Sc3AuAl2, (110)-oriented film, ~10 Å thick by r2SCAN => density of states within about 0.2 eV of the Fermi level 0.754 states/eV per atom
211 MAX phase Ta2AlC, In_{Ta} defect, 1 in every 16 substituted by vdW-DF-cx => density of states within about 0.4 eV of the Fermi level 0.304 states/eV per atom
Rh2Sn3 (space group P63/mmc) by PBEsol (remark: without LO-TO splitting) => top optical phonon 198 cm-1
Mg2Hg8SeS7Te2 (space group C2) by r2SCAN => energy of mixing from MgHg4S4Te and MgHg4Se4Te in the I-4m2 structure -4.937 meV/atom
alpha-silver gallate, Au_{Ga} defect, 1 in every 7 substituted by PBEsol => substitution energy 6.11 eV
BaPb4S5 (space group Immm) by HSE06 => volume 27.8 Å³/atom
In4GaTe3Se2 (space group R-3m), (11-20) facet, slab thickness = 8.4 Å by PBEsol => surface energy 0.31 J/m2
Ba4PdZn3 (space group Pmm2) by HISS => density of states within about 0.4 eV of the Fermi level 0.698 states/eV per atom